Formula & Space group & Functional & Remark & Electron effective mass [m_e] \\
\hline
SnSi$_{2}$Ge$_{2}$O$_{9}$ & C2, No. 5 & vdW-DF3-opt2 & doubtful & 2.02 \\
CdHg$_{3}$STe$_{3}$ & Amm2, No. 38 & HISS & - & 0.05 \\
KCaSb & P4/nmm, No. 129 & GGA-PBEsol & - & 0.65 \\
K$_{2}$ScSbTe$_{2}$S$_{2}$ & P2/m, No. 10 & optB86b-vdW & - & 0.39 \\
Mg$_{4}$TaNbN$_{6}$ & C2, No. 5 & MN15-L & - & 0.60 \\
Ba4SbI4Cl & Immm & HSE06 hybrid DFT & doubtful & 0.48 \\
Be4Se3O & P-43m & r2SCAN meta-GGA & - & 0.39 \\
KNaMg2As2 & P4mm & r2SCAN meta-GGA & - & 0.17 \\